amorphous Fe₆₈Hf₁₁P₉W₁₂ by r2SCAN (remark: a learned potential made the glass) => volumetric mass density 10.271 g/cm3, mean coordination number (MCN) 12.54, average nearest-neighbor bond length 2.676 Å, formation energy per atom 0.017 eV/atom
amorphous Si₀.₈₅Ge₀.₁₅O₂ by r2SCAN+rVV10 (remark: a learned potential made the glass) => volumetric mass density 2.479 g/cm3, Young's modulus 63.405 GPa, average cation CN 4.025, average nearest-neighbor bond length 1.640 Å, formation energy per atom -2.774 eV/atom
amorphous SiO₂-BaO (26 mol% BaO, balance SiO₂) by r2SCAN+rVV10 (remark: a learned potential made the glass) => density d 3.31 g/cm3
amorphous HfO₂-Ta₂O₅ (29.9 mol% Ta₂O₅, balance HfO₂) by r2SCAN+rVV10 (remark: a learned potential made the glass) => density d 8.81 g/cm3
amorphous As₃₃S₁₀Te₅₇ by r2SCAN+rVV10 (remark: a learned potential made the glass) => volumetric mass density 5.160 g/cm3, Young's modulus 18.741 GPa, mean coordination number (MCN) 2.427, average nearest-neighbor bond length 2.629 Å, formation energy per atom 0.088 eV/atom
amorphous Si87K13 oxide by r2SCAN+rVV10 (remark: a learned potential made the glass) => density d 2.20 g/cm3
amorphous Ta₂O₅-MgO-Al₂O₃ (42.9 mol% Ta₂O₅ and 7.5 mol% Al₂O₃, balance MgO) by r2SCAN+rVV10 (remark: a learned potential made the glass) => volumetric mass density 6.473 g/cm3, Young's modulus 102.176 GPa, average cation CN 5.379, average nearest-neighbor bond length 1.978 Å, formation energy per atom -3.053 eV/atom
amorphous Hf₀.₇₆Si₀.₂₄O₂ by r2SCAN+rVV10 (remark: a learned potential made the glass) => volumetric mass density 7.666 g/cm3, Young's modulus 126.117 GPa, average cation CN 5.794, average nearest-neighbor bond length 2.024 Å, formation energy per atom -3.517 eV/atom
amorphous Al59Ge41 oxide by r2SCAN+rVV10 (remark: a learned potential made the glass) => density d 3.77 g/cm3
amorphous Al₂O₃-SiO₂-Y₂O₃-TiO₂ (35.1 mol% Al₂O₃, 14.9 mol% TiO₂ and 14.2 mol% Y₂O₃, balance SiO₂) by r2SCAN+rVV10 (remark: a learned potential made the glass) => volumetric mass density 3.424 g/cm3, Young's modulus 107.993 GPa, average cation CN 4.835, average nearest-neighbor bond length 1.912 Å, formation energy per atom -3.285 eV/atom
amorphous Ta₂O₅-Nb₂O₅-TiO₂-La₂O₃ (23 mol% TiO₂, 14.2 mol% Nb₂O₅ and 6.2 mol% La₂O₃, balance Ta₂O₅) by r2SCAN+rVV10 (remark: a learned potential made the glass) => volumetric mass density 6.565 g/cm3, Young's modulus 79.688 GPa, average cation CN 5.744, average nearest-neighbor bond length 2.001 Å, formation energy per atom -3.081 eV/atom
amorphous Ga₁₀S₇₉Sb₁₁ by a learned potential => volumetric mass density 2.899 g/cm3, number density 38.213 atoms/nm³
amorphous Al₀.₅₇Bi₀.₄₃O₁.₅ by r2SCAN+rVV10 (remark: a learned potential made the glass) => density d 6.14 g/cm3
amorphous Sb40Ge8Se52 by r2SCAN+rVV10 (remark: a learned potential made the glass) => density d 5.18 g/cm3
amorphous As16Ge11Si7Te66 by a learned potential => volumetric mass density 5.122 g/cm3, number density 29.055 atoms/nm³, average CN 2.612
amorphous Si₀.₃₅Zr₀.₁₅Te₀.₅O₂ by r2SCAN+rVV10 (remark: a learned potential made the glass) => density d 4.40 g/cm3
amorphous Al₂O₃-GeO₂-SiO₂ (32.6 mol% GeO₂ and 12.4 mol% SiO₂, balance Al₂O₃) by r2SCAN+rVV10 (remark: a learned potential made the glass) => volumetric mass density 3.542 g/cm3, Young's modulus 137.664 GPa, average cation CN 4.632, average nearest-neighbor bond length 1.803 Å, formation energy per atom -2.832 eV/atom
amorphous Zr57W22Si21 by r2SCAN (remark: a learned potential made the glass) => volumetric mass density 8.343 g/cm3, mean coordination number (MCN) 12.127, average nearest-neighbor bond length 3.036 Å, formation energy per atom -0.205 eV/atom
amorphous Fe52P25Co23 by r2SCAN (remark: a learned potential made the glass) => density d 7.30 g/cm3
amorphous Si₀.₉Y₀.₁O₁.₉₅ by a learned potential => volumetric mass density 2.452 g/cm3, number density 66.619 atoms/nm³, average cation coordination 4.191
amorphous Co63B19Fe13Cr5 by r2SCAN (remark: a learned potential made the glass) => volumetric mass density 8.064 g/cm3, mean coordination number (MCN) 12.247, average nearest-neighbor bond length 2.434 Å, formation energy per atom 0.050 eV/atom
amorphous As10Se76S14 by r2SCAN+rVV10 (remark: a learned potential made the glass) => volumetric mass density 3.943 g/cm3, Young's modulus 12.103 GPa, mean coordination number (MCN) 2.100, average nearest-neighbor bond length 2.340 Å, formation energy per atom 0.071 eV/atom
amorphous Ga₂₉Ge₂₆Te₄₅ by r2SCAN+rVV10 (remark: a learned potential made the glass) => volumetric mass density 5.405 g/cm3, Young's modulus 39.605 GPa, mean coordination number (MCN) 3.400, average nearest-neighbor bond length 2.632 Å, formation energy per atom -0.120 eV/atom
amorphous Ta₂O₅-BaO-TiO₂-GeO₂ (25.7 mol% BaO, 23 mol% TiO₂ and 16.2 mol% GeO₂, balance Ta₂O₅) by r2SCAN+rVV10 (remark: a learned potential made the glass) => density d 6.34 g/cm3
amorphous Si₁₁Ta₂₁W₆₈ by r2SCAN (remark: a learned potential made the glass) => volumetric mass density 16.758 g/cm3, mean coordination number (MCN) 12.62, average nearest-neighbor bond length 2.878 Å, formation energy per atom 0.218 eV/atom
amorphous Si89Ti11 oxide by r2SCAN+rVV10 (remark: a learned potential made the glass) => volumetric mass density 2.386 g/cm3, Young's modulus 63.585 GPa, average cation CN 4.025, average nearest-neighbor bond length 1.645 Å, formation energy per atom -2.981 eV/atom
amorphous Hf₀.₅₉Zr₀.₄₁O₂ by r2SCAN+rVV10 (remark: a learned potential made the glass) => volumetric mass density 7.826 g/cm3, Young's modulus 148.743 GPa, average cation CN 6.493, average nearest-neighbor bond length 2.118 Å, formation energy per atom -3.700 eV/atom
amorphous HfO₂-Al₂O₃-ZrO₂ (17.6 mol% Al₂O₃ and 14.1 mol% ZrO₂, balance HfO₂) by r2SCAN+rVV10 (remark: a learned potential made the glass) => volumetric mass density 7.541 g/cm3, Young's modulus 144.654 GPa, average cation CN 5.928, average nearest-neighbor bond length 2.045 Å, formation energy per atom -3.571 eV/atom
amorphous In35Si30Sn18Ga17 oxide by r2SCAN+rVV10 (remark: a learned potential made the glass) => volumetric mass density 5.145 g/cm3, Young's modulus 100.335 GPa, average cation CN 5.005, average nearest-neighbor bond length 1.974 Å, formation energy per atom -2.169 eV/atom
amorphous B₈Fe₇₃P₁₄Si₅ by r2SCAN (remark: a learned potential made the glass) => volumetric mass density 6.933 g/cm3, mean coordination number (MCN) 11.95, average nearest-neighbor bond length 2.517 Å, formation energy per atom -0.091 eV/atom
amorphous Si₀.₅₂La₀.₃₅Y₀.₁₃OxNy (N/(N+O) = 0.06) by a learned potential => volumetric mass density 4.356 g/cm3, number density 69.710 atoms/nm³, average cation coordination 5.500
amorphous Al₂O₃-La₂O₃-SiO₂-ZrO₂ (23.4 mol% Al₂O₃, 22.6 mol% La₂O₃ and 17.5 mol% ZrO₂, balance SiO₂) by r2SCAN+rVV10 (remark: a learned potential made the glass) => density d 4.41 g/cm3